First-principles data

| Compound | Symmetry | Case | Method | CO adsorption energy using the revised PBE functional of Hammer, Hansen and Nørskov [eV] |
|---|---|---|---|---|
| Zr2Be2In | P4/mbm | (001) surface | RPBE | -3.14 |
| Ti4AlBi2 | I4/mcm, no. 140 | (110) facet | RPBE | -2.14 |
| Ta5Ga2C3 | R-3m | (01-12) surface | RPBE | -1.338 |
| CaPd2Au3 | P6/mmm | (10-10) surface | RPBE | -0.83 |